{"compound": "rhombohedral Zn7S4Se2Te", "space_group": "R3m", "method": "DFT-r2SCAN", "calculated max. energy gap near E_F [eV]": 0.716, "calculated E_gap (HOMO-LUMO) [eV]": 0.716}
{"compound": "hexagonal RuW", "space_group": "P-6m2", "system": "neutral Ru_W, supercell of 36 atoms", "method": "DFT-PBEsol", "average outward displacement of the defect's nearest neighbors [angstrom]": -0.022, "largest atomic shift in the host crystal [angstrom]": 0.025}